Simulation summary

r2SCAN+rVV10 on rescaled PBEsol geometries gives the [1-210] step (for a miscut toward (10-10)) on the (10-11) surface of cobalt metal (Co) (space group P6$_3$/mmc, No. 194) (unreconstructed, terrace ending in a close pair of planes, one layer high, from the vicinal (40-43) surface with terraces 17.0 Å wide, lowest-energy edge termination in PBEsol, whose least coordinated atom is Co with 8 neighbours) (remark: such dipoles came out smaller than the few measured ones) a step dipole moment per period (positive if it lowers the work function) of -0.013 D.